1. ordered Hf0.5Ti0.5VO4 (Pm): DFT-PBEsol volumetric mass density 3.801 g cm⁻³, average nearest-neighbor distance 1.830 Å, cell parameter a 5.862 Å, lattice parameter b 3.799 Å, cell length c 8.952 Å, cell angle beta (conventional cell) 90.62 °
2. ScAlNb2O8 (C222): DFT (r2SCAN) volumetric mass density 4.340 g cm⁻³, average nearest-neighbor distance 1.947 Å, cell parameter a 5.469 Å, lattice parameter b 9.847 Å, cell length c 5.481 Å, Al–neighbour distance averaged over the 6 closest atoms 1.953 Å
3. LuYIr6C4 (P6/mmm): DFT-PBE volumetric mass density 15.51 g cm⁻³, average nearest-neighbor distance 2.351 Å, cell parameter a 5.382 Å, cell length c 6.254 Å, C–neighbour distance averaged over the 6 closest atoms 2.204 Å
4. ordered GaAs0.25P0.75 (P-43m): DFT-PBE volumetric mass density 4.309 g cm⁻³, average nearest-neighbor distance 2.402 Å, cell parameter a 5.563 Å, P–neighbour distance averaged over the 4 closest atoms 2.395 Å, As–neighbour distance averaged over the 4 closest atoms 2.452 Å
5. ordered Si0.75Ge0.25C (Pm-3m): DFT-PBE volumetric mass density 4.766 g cm⁻³, average nearest-neighbor distance 2.074 Å, cell parameter a 4.148 Å, Ge–neighbour distance averaged over the 6 closest atoms 2.074 Å, Si–neighbour distance averaged over the 6 closest atoms 2.074 Å
6. ordered In0.4Al0.6As (C2): DFT-PBEsol volumetric mass density 4.582 g cm⁻³, average nearest-neighbor distance 2.493 Å, lattice parameter b 5.840 Å, cell length c 9.215 Å, cell angle beta (conventional cell) 134.9 °, Al–neighbour distance averaged over the 4 closest atoms 2.464 Å
7. Cu5NiO8 (R-3m): DFT-PBE volumetric mass density 5.834 g cm⁻³, average nearest-neighbor distance 1.939 Å, cell parameter a 5.858 Å, cell length c 14.49 Å, Ni–neighbour distance averaged over the 4 closest atoms 1.921 Å, Cu–neighbour distance averaged over the 4 closest atoms 1.985 Å
8. CuNi3Zn4 (I4/mmm): DFT-PBEsol volumetric mass density 8.887 g cm⁻³, average nearest-neighbor distance 2.513 Å, cell parameter a 5.269 Å, cell length c 6.745 Å, Cu–neighbour distance averaged over the 12 closest atoms 2.553 Å, Ni–neighbour distance averaged over the 12 closest atoms 2.553 Å
9. LaYTaNbO8 (C2): DFT (LDA) volumetric mass density 7.037 g cm⁻³, average nearest-neighbor distance 1.948 Å, cell parameter a 7.014 Å, lattice parameter b 11.00 Å, cell length c 5.041 Å, cell angle beta (conventional cell) 130.2 °
10. MgCr2Se4 (Fd-3m): DFT-PBEsol volumetric mass density 4.944 g cm⁻³, average nearest-neighbor distance 2.521 Å, cell parameter a 10.61 Å, Mg–neighbour distance averaged over the 4 closest atoms 2.545 Å
11. TiV3Co2Pd2Si4 (Pm): DFT-PBEsol volumetric mass density 6.939 g cm⁻³, average nearest-neighbor distance 2.346 Å, cell parameter a 6.056 Å, lattice parameter b 3.619 Å, cell length c 7.030 Å, cell angle beta (conventional cell) 90.25 °
12. In4BrClI2 (Cm): DFT-PBEsol volumetric mass density 5.362 g cm⁻³, average nearest-neighbor distance 3.062 Å, cell parameter a 15.29 Å, lattice parameter b 4.540 Å, cell length c 9.151 Å, cell angle beta (conventional cell) 126.1 °
13. SnPbSi4C5Ge (Cm): DFT (r2SCAN) volumetric mass density 5.708 g cm⁻³, average nearest-neighbor distance 1.981 Å, cell parameter a 17.42 Å, lattice parameter b 3.367 Å, cell length c 6.005 Å, cell angle beta (conventional cell) 109.4 °
14. ordered Al0.5In0.5GaO3 (R3): DFT-PBE volumetric mass density 6.004 g cm⁻³, average nearest-neighbor distance 1.951 Å, cell parameter a 5.123 Å, cell length c 13.77 Å, Ga–neighbour distance averaged over the 6 closest atoms 2.042 Å, In–neighbour distance averaged over the 6 closest atoms 2.203 Å
15. In4AlGa3S4Se4 (Pm): PBE+D3(BJ) volumetric mass density 4.679 g cm⁻³, average nearest-neighbor distance 2.478 Å, cell parameter a 6.602 Å, lattice parameter b 3.817 Å, cell length c 16.05 Å, cell angle beta (conventional cell) 90.06 °
16. spinel CdGa2O4: DFT-PBE volumetric mass density 6.303 g cm⁻³, average nearest-neighbor distance 2.056 Å, cell parameter a 8.732 Å, Ga–neighbour distance averaged over the 6 closest atoms 2.039 Å [observed: density 6.62 g/cm³ (spinel, X-ray density), a = 8.59 Å (spinel)]
17. ordered TiGe0.5Si0.5O4 (C2): DFT (r2SCAN) volumetric mass density 2.224 g cm⁻³, average nearest-neighbor distance 1.698 Å, cell parameter a 7.835 Å, lattice parameter b 7.930 Å, cell length c 7.799 Å, cell angle beta (conventional cell) 90.06 °
18. V6As5P (P-62m): DFT-PBEsol volumetric mass density 6.811 g cm⁻³, average nearest-neighbor distance 2.425 Å, cell parameter a 5.560 Å, cell length c 6.478 Å, P–neighbour distance averaged over the 6 closest atoms 2.394 Å, As–neighbour distance averaged over the 6 closest atoms 2.476 Å
19. A15 Nb3Ge: DFT-PBE volumetric mass density 8.516 g cm⁻³, average nearest-neighbor distance 2.654 Å, cell parameter a 5.155 Å, Ge–neighbour distance averaged over the 12 closest atoms 2.882 Å [observed: density 8.47 g/cm³ (β-W type, X-ray density), a = 5.152 Å (A15, neutron irradiated to 0.75e19 n/cm2, disordered, X-ray diffraction)]
20. CsRb3Na2O6 (Pmm2): DFT (r2SCAN) volumetric mass density 3.578 g cm⁻³, average nearest-neighbor distance 2.087 Å, cell parameter a 3.886 Å, lattice parameter b 6.029 Å, cell length c 21.05 Å, Cs–neighbour distance averaged over the 6 closest atoms 2.877 Å
21. GeCSi10 (Cm): DFT-PBEsol volumetric mass density 2.741 g cm⁻³, average nearest-neighbor distance 2.212 Å, cell parameter a 19.48 Å, lattice parameter b 3.720 Å, cell length c 6.479 Å, cell angle beta (conventional cell) 109.4 °
22. ordered LuSe0.75S0.25 (Pm-3m): DFT-PBE volumetric mass density 9.269 g cm⁻³, average nearest-neighbor distance 2.789 Å, cell parameter a 5.578 Å, S–neighbour distance averaged over the 6 closest atoms 2.789 Å, Se–neighbour distance averaged over the 6 closest atoms 2.789 Å
23. Fe4Mn2CoPt (P4/mmm): DFT-PBE volumetric mass density 9.889 g cm⁻³, average nearest-neighbor distance 2.483 Å, cell parameter a 5.849 Å, cell length c 2.882 Å, Co–neighbour distance averaged over the 8 closest atoms 2.444 Å, Mn–neighbour distance averaged over the 8 closest atoms 2.522 Å
24. ordered Na0.25Li0.75H2OCl (C2/m): DFT-PBE volumetric mass density 1.727 g cm⁻³, average nearest-neighbor distance 1.460 Å, cell parameter a 8.190 Å, lattice parameter b 7.846 Å, cell length c 7.715 Å, cell angle beta (conventional cell) 91.37 °
25. ordered TiMo0.5W0.5Fe4 (P3m1): DFT-PBEsol (remark: doubtful) volumetric mass density 9.689 g cm⁻³, average nearest-neighbor distance 2.410 Å, cell parameter a 4.628 Å, cell length c 7.598 Å, Ti–neighbour distance averaged over the 16 closest atoms 2.745 Å
26. VCrF6 (R-3): DFT (r2SCAN) volumetric mass density 3.789 g cm⁻³, average nearest-neighbor distance 1.919 Å, cell parameter a 4.955 Å, cell length c 13.41 Å, V–neighbour distance averaged over the 6 closest atoms 1.938 Å, Cr–neighbour distance averaged over the 6 closest atoms 1.916 Å
27. ordered Ge1.5Sn0.5SiN4 (P1): DFT-PBE volumetric mass density 5.170 g cm⁻³, average nearest-neighbor distance 1.802 Å, cell parameter a 5.929 Å, lattice parameter b 5.947 Å, cell length c 5.951 Å, Si–neighbour distance averaged over the 4 closest atoms 1.785 Å
28. ordered MgAl0.75In0.25 (R-3m): DFT-PBEsol volumetric mass density 3.018 g cm⁻³, average nearest-neighbor distance 3.002 Å, cell parameter a 6.219 Å, cell length c 14.44 Å, Al–neighbour distance averaged over the 12 closest atoms 3.056 Å, In–neighbour distance averaged over the 12 closest atoms 3.056 Å
29. MgZnSnO4 (Imma): DFT-PBE volumetric mass density 5.457 g cm⁻³, average nearest-neighbor distance 2.031 Å, cell parameter a 6.152 Å, lattice parameter b 6.181 Å, cell length c 8.718 Å, Sn–neighbour distance averaged over the 4 closest atoms 1.998 Å
30. ordered LiBr0.5Cl0.5 (P4/mmm): DFT-PBEsol volumetric mass density 2.967 g cm⁻³, average nearest-neighbor distance 2.621 Å, Br–neighbour distance averaged over the 6 closest atoms 2.625 Å, Cl–neighbour distance averaged over the 6 closest atoms 2.625 Å
31. YGa2AlN4 (Pm): DFT-PBEsol volumetric mass density 5.129 g cm⁻³, average nearest-neighbor distance 1.946 Å, cell parameter a 5.745 Å, lattice parameter b 3.291 Å, cell length c 10.66 Å, cell angle beta (conventional cell) 90.62 °
32. Pd6SiGe2 (P-6): DFT-PBEsol volumetric mass density 10.34 g cm⁻³, average nearest-neighbor distance 2.478 Å, cell parameter a 6.605 Å, cell length c 3.452 Å, Si–neighbour distance averaged over the 9 closest atoms 2.523 Å, Ge–neighbour distance averaged over the 9 closest atoms 2.591 Å